Computed values

Q: What does SOGGA11 give for AlGa₃Te₃Se (Cm)?
A: The direction-averaged hole mass m_h (harmonic mean) is 0.509 mₑ.

Q: What does DFT (r2SCAN) give for In₃Al₂P₃Sb₂ (Imm2) (-0.5% uniaxial strain along [100])?
A: The direction-averaged hole mass m_h (harmonic mean) is 0.200 mₑ, the strain energy E_s is 0.200 meV per atom and the applied uniaxial stress (σ > 0 for tension) is -0.471 GPa.

Q: What does mTASK give for Sr₂CN₂Cl₂ (P-3m1) (remark: doubtful)?
A: The direction-averaged hole mass m_h (harmonic mean) is 6.670 mₑ.

Task: estimate the GLLB-SC result for Ba₂Ca₂Sb₂Se (I4/mmm).
Answer: direction-averaged hole mass m_h (harmonic mean) 0.534 mₑ

Q: What does MS2 give for Fr₄Mg₂TeSe₃ (Cm)?
A: The direction-averaged hole mass m_h (harmonic mean) is 1.442 mₑ.

Q: What does DFT-PBEsol give for magnesium silver zirconium selenide (MgAg₂ZrSe₄) (I-4) (+2.4% biaxial strain in the (001) plane)?
A: The direction-averaged hole mass m_h (harmonic mean) is 0.962 mₑ, the strain energy E_s is 2.840 meV per atom and the average in-plane stress (tensile positive) is 0.715 GPa.

Q: What does GAM give for Ca₂Hf₂S₃O₃ (Fmm2) (remark: doubtful)?
A: The direction-averaged hole mass m_h (harmonic mean) is 0.822 mₑ.

Q: What does TASK give for RbKLi2Cd2Te4 (C222)?
A: The direction-averaged hole mass m_h (harmonic mean) is 0.566 mₑ.

Q: What does WC give for LaLiF4 (P4/mmm) (remark: doubtful)?
A: The direction-averaged hole mass m_h (harmonic mean) is 2.689 mₑ.

Q: What does SCAN+rVV10 give for CTe₂ (Pbcn)?
A: The direction-averaged hole mass m_h (harmonic mean) is 0.470 mₑ.

Task: estimate the DFT (LDA) result for LiO₄Cl (P4₂/nmc).
Answer: direction-averaged hole mass m_h (harmonic mean) 2.516 mₑ

Task: estimate the DFT-PBEsol result for aluminum sulfide (Al₂S₃) (Cm) (on the lattice of Ga2S3) (remark: doubtful).
Answer: direction-averaged hole mass m_h (harmonic mean) 1.089 mₑ